DFT results

With PBEsol on HSE06 geometries, we obtain for an N vacancy (charge 0; spin moment 1 μB; 1.6 Å into the amorphous Si4O5N2 from the interface; nearest its centre are Si at 1.4 Å, Si at 1.6 Å and O at 2.2 Å) in a stack of Si(001) with an overlayer of Si4O5N2 (remark: atoms' shifts narrowly missed their lab check; one small model of the interface; the carrier is trapped on other atoms nearby) a defect-induced initial-state Si 2p core-level shift for one atom 1.4 Å from the defect center of 0.01 eV, a defect-induced initial-state Si 2p core-level shift for one atom 1.6 Å from the defect center of 0.07 eV, a defect-induced initial-state O 1s core-level shift for one atom 2.2 Å from the defect center of 0.09 eV, a defect-induced initial-state O 1s core-level shift for one atom 2.6 Å from the defect center of 0.07 eV, a defect-induced initial-state O 1s core-level shift for one atom 2.8 Å from the defect center of -0.07 eV and a defect-induced initial-state Si 2p core-level shift for one atom 2.9 Å from the defect center of 0.24 eV.
Calculations on an O vacancy (charge +2; 2.5 Å into the amorphous SiO2 from the interface at the C face (000-1) of 4H-SiC; nearest its centre are Si at 2.1 Å, O at 2.2 Å and O at 2.6 Å) in a stack of 4H-SiC slab with SiO2-covered polar surfaces with PBEsol on HSE06 geometries (remark: atoms' shifts narrowly missed their lab check; one small model of the interface; atoms move off their sites) yield a defect-induced initial-state Si 2p core-level shift for one atom 2.1 Å from the defect center of 1.86 eV, a defect-induced initial-state O 1s core-level shift for one atom 2.2 Å from the defect center of 2.17 eV, a defect-induced initial-state O 1s core-level shift for one atom 2.6 Å from the defect center of 1.20 eV, a defect-induced initial-state O 1s core-level shift for one atom 2.8 Å from the defect center of 1.90 eV, a defect-induced initial-state O 1s core-level shift for one atom 2.9 Å from the defect center of 1.59 eV and a defect-induced initial-state Si 2p core-level shift for one atom 3.0 Å from the defect center of 1.93 eV.
With PBEsol on HSE06 geometries, we obtain for a Si vacancy with added 3 H (charge +1; 2.9 Å into the Si0.75Ge0.25 from the Si0.75Ge0.25/SiO2 interface at the channel's upper face; nearest its centre are H at 1.0 Å, H at 1.2 Å and H at 1.2 Å) in a stack of HfO2/SiO2 on Si0.75Ge0.25(001) strained to Si (remark: atoms' shifts narrowly missed their lab check; one small model of the interface; the alloy is an ordered stand-in) a defect-induced initial-state Si 2p core-level shift for one atom 4.3 Å from the defect center of 0.05 eV, a defect-induced initial-state Ge 2p core-level shift for one atom 4.6 Å from the defect center of 0.17 eV, a defect-induced initial-state O 1s core-level shift for one atom 4.6 Å from the defect center of 0.07 eV and a defect-induced initial-state Si 2p core-level shift for one atom 4.8 Å from the defect center of 0.20 eV.
With PBEsol on HSE06 geometries, we obtain for a Si dangling bond (backed by three Si, a model of the Pb1 centre) with B in place of the Si (charge -1; spin moment 1 μB; 1.0 Å into the Si from the interface; nearest its centre are B at 0.0 Å, Si at 2.0 Å and Si at 2.0 Å) in a stack of Si(001) with an overlayer of SiO2 (remark: atoms' shifts narrowly missed their lab check; one small model of the interface) an initial-state Si 2p BE shift due to the defect for the atom with the lower of 2 distinct values 3.8 Å from its center of -0.43 eV, a defect-induced Si 2p BE shift without final-state effects (one atom 3.8 Å from the defect center, higher signed value of the 2 site types there) of -0.36 eV, a defect-induced initial-state O 1s core-level shift for one atom 3.8 Å from the defect center of -0.39 eV, a mean initial-state Si 2p core-electron binding energy shift (ΔCEBE) induced by the defect on 3 atoms lying 3.9 Å from its centre, the lower in value of 2 classes at that radius of -0.36 eV and an average initial-state Si 2p BE shift due to the defect for the 2 atoms in the higher-valued of 2 groups 3.9 Å from its center of -0.31 eV.
With PBEsol on HSE06 geometries, we obtain for a Si dangling bond (backed by two Si and one O) (charge -1; 0.1 Å into the Si from the Si/SiO2 interface at the channel's lower face; nearest its centre are Si at 0.0 Å, O at 1.7 Å and Si at 2.4 Å) in a stack of Hf0.5Zr0.5O2/SiO2/(001) Si heterostructure (remark: atoms' shifts narrowly missed their lab check; one small model of the interface) a defect-induced initial-state Si 2p core-level shift for one atom 0.0 Å from the defect center of -1.04 eV, a defect-induced initial-state O 1s core-level shift for one atom 1.7 Å from the defect center of -0.68 eV, an initial-state ΔBE(Si 2p) due to the defect (avg. of 2 atoms, 2.4 Å from defect center) of -0.48 eV, a defect-induced initial-state Si 2p core-level shift for one atom 3.3 Å from the defect center of -0.38 eV, an initial-state ΔBE(Si 2p) due to the defect (avg. of 2 atoms, 3.9 Å from defect center) of -0.31 eV and an initial-state O 1s BE shift due to the defect for the atom with the lower of 2 distinct values 4.0 Å from its center of -0.18 eV.
Calculations on an O vacancy (charge 0; 2.0 Å into the amorphous SiO2 from the interface; nearest its centre are Si at 1.4 Å, Si at 1.6 Å and O at 2.3 Å) in a stack of monoclinic HfO2(001) slab supported on non-crystalline SiO2 with PBEsol on HSE06 geometries (remark: atoms' shifts narrowly missed their lab check; one small model of the interface) yield a defect-induced initial-state Si 2p core-level shift for one atom 3.4 Å from the defect center of -0.22 eV, a defect-induced initial-state Si 2p core-level shift for one atom 3.6 Å from the defect center of 0.00 eV, a defect-induced initial-state Si 2p core-level shift for one atom 3.7 Å from the defect center of -0.22 eV, a defect-induced initial-state Si 2p core-level shift for one atom 4.0 Å from the defect center of -0.08 eV and a defect-induced initial-state O 1s core-level shift for one atom 4.0 Å from the defect center of -0.21 eV.